Computed values

PBEsol run on NbV2Ga2 (space group P4/mbm), neutral Nb_V defect, relative to the pure elements, supercell of 30 atoms finished: formation enthalpy = -0.27 eV